α-quartz GeO2 (P3121), Hf on Ge's site, net spin 1 μB at charge +1 and 0 μB at charge 0
functional: HSE06 hybrid DFT
remark: from an extrapolated curve; such values missed their lab check
lattice relaxation energy in charge state +1, starting from the relaxed structure of charge state 0: 0.97 eV
Huang-Rhys parameter for charge state +1, from the relaxed geometry of charge state 0: 30

indium in place of an tantalum atom in amorphous TaB2, averaged over sites
functional: RPBE on r2SCAN geometries
remark: not checked against measurements; a learned potential made the glass; some hops end in hardly any well; only 2 sites gave a value; sites were chosen for an easy hop of the host's atom
migration barrier into a neighboring Ta vacancy: 0.66 eV
ΔQ relative to Ta self-diffusion (ΔEm − Eb, vacancy mechanism, Eb > 0 for attraction): -1.85 eV

pristine InP(110), C atom (in C2H6Al; bonded to 3 H and Al; C-Al 1.95 Å) of the adsorbed product of the step AlMe3 → AlMe2* + Me*, adsorbed at a surface density of 0.68 × 10¹⁴ per cm²
functional: HSE06 ΔSCF on r2SCAN+rVV10 geometries
remark: not checked against measurements; the product may have lower forms
C 1s core-level shift with respect to C bound to 3 H and Al in gaseous TMA: -1.21 eV

4H-SiC, vanadium substituting for C, Wyckoff 2a site, 4-fold coordinated by Si, mean neighbour distance 1.89 Å
functional: DD-RSH-CAM
remark: this method missed its lab check
highest stable charge state: 3 e

β-ZrF4(-111), ligand transfer F* + AlCl(CH3)2 → Cl* + AlF(CH3)2, which hands Cl to a top Zr atom (originally bonded to 6 F), 1.80 nm² cell
functional: transition-state theory on rev-vdW-DF2//r2SCAN+rVV10
remark: r2SCAN+rVV10 missed its lab check on barriers; a barrierless path may exist; a higher saddle may lie on the way; a lower path may exist; the products lie above the transition state
log10 of the rate per empty site in s⁻¹ for gas-phase reactant at 1 Torr crossing the barrier at 150 °C: 4.3
log10 of the rate per empty site in s⁻¹ for gas-phase reactant at 1 Torr crossing the barrier at 250 °C: 3.6
log10 of the rate per empty site in s⁻¹ for gas-phase reactant at 1 Torr crossing the barrier at 350 °C: 3.1
base-10 logarithm of the forward rate constant in s⁻¹ at 150 °C, with the adsorbed state as the initial state: 5.9
base-10 logarithm of the forward rate constant in s⁻¹ at 250 °C, with the adsorbed state as the initial state: 7.3
base-10 logarithm of the forward rate constant in s⁻¹ at 350 °C, with the adsorbed state as the initial state: 8.3

Li/Ta co-substituted AlN in the layered hexagonal phase, kept flat, with cation-site fractions of 8.33% and 8.33%, respectively, 0 GPa, Al40Li4Ta4N48 quasirandom supercell, single configuration
functional: HSE06 on r2SCAN+rVV10 geometries
remark: this method missed its lab check
computed bandgap (counting any defect levels): 2.03 eV

O interstitial near the interface of noncrystalline SiO2 on noncrystalline InGaZnO4 (model 2), 4.0 Å deep in a-InGaZnO4 from interface 2, coordination 2 In + 1 Zn (q = +2), 2 In + 1 Zn (q = -2)
functional: r2SCAN meta-GGA
remark: one site in one model; the glass itself may hold the carrier; the defect moves or rebonds away from this site; the same calculation in HSE06 missed its lab check
+1/0 trap level above the valence band edge of amorphous InGaZnO4: 0.26 eV

otherwise unpassivated Si(001)-(2×1), reaction CH2* → CH* + H* (decomposition of an adsorbed fragment; the group's H moves to a surface Si atom that is two bonds from its site) bridging the two atoms of one dimer (Si and Si), lateral cell area of 2.36 nm²
functional: r2SCAN+rVV10
remark: not checked against measurements
reaction energy, E(products) − E(reactants): 0.68 eV
reaction energy for forming the product at the most favourable site found: 0.60 eV

Ge–Ge bond oxidation in Ge(GeH3)3-GeH3 (a germanium cluster model) by H2SO5 in aqueous solution, 3 extra waters included explicitly, relative to the preassociated etchant at 1 M, single-step oxidation path
functional: B3LYP-D4/C-PCM
remark: this method missed its lab check; ωB97M-V's barriers for Ge and SiGe are far above those from measured etch rates
Gibbs free energy rise ΔG (25 °C, between the two barrier-defining points of ωB97M-V): 122.9 kJ/mol

CF2 on Cl-terminated Ge(111), all top-layer Ge dangling bonds capped by Cl, non-dissociative adsorption, θ = 0.80 nm⁻²
functional: r2SCAN+rVV10
remark: at best metastable, as a reacted form is lower in r2SCAN+rVV10
net Bader charge of the adsorbate: 0.00 e
vacuum-level change caused by the adsorbate: 0.04 eV

O vacancy near the amorphous HfO2/amorphous SiO2 interface (model 2), 1.0 Å into the amorphous HfO2 from interface 1, total charge 0, reaction: the O vacancy + H2 → 2 H on its cations
functional: HISS
remark: one path at one site in one model; the H2 is bound to the site; not checked against measurements
barrier for the forward reaction: 0.12 eV
reverse energy barrier: 1.46 eV
energy change of the reaction (products minus reactants): -1.34 eV

Co(CO)4 adsorbed on Si-terminated CoSi2(111) precovered with 5.4 Co per nm², 1.12 nm² cell
functional: r2SCAN+rVV10//rev-vdW-DF2
remark: the same calculation in rev-vdW-DF2 missed its lab check on clean surfaces; may include the slab's own magnetism; an adsorbed state may be short-lived; it may split as it lands
adsorption energy ΔE_ads (exothermic negative): -3.31 eV
ΔE_ads relative to the clean surface (positive = weaker adsorption): -1.23 eV